Crystal  Symmetry  measured  Functional  Result
InBr  Cmcm, #63  density = 4.96 g/cm³ (orthorhombic)  r2SCAN+rVV10  density ρ 5.20 g/cm^3; energy relative to competing phases -19 meV/atom; cohesive energy 2.81 eV per atom
Li2MgPt  F-43m  -  DFT (r2SCAN)  density ρ 6.38 g/cm^3; energy relative to competing phases 11 meV/atom; cohesive energy 3.18 eV per atom; DOS at E_F 0.29 per eV per atom